Task: estimate the r²SCAN+rVV10 result for a surface Ta atom (bonded to 2 H and 10 Ta, and to S of the adsorbate; 0.1 Å above the adsorbate-free surface's top heavy atom) beside reacted H2S (split into S (on Ta) and 2 × H (on Ta)) on uncovered (110) face of tantalum (areal coverage of 0.81 per square nanometer) (remark: other products may be lower).
Answer: length of the Ta–H bond 2.04 Å, shortest Ta–Ta bond length 2.87 Å, largest bond length d(Ta–Ta) 3.37 Å and d(Ta–S_ads) 2.77 Å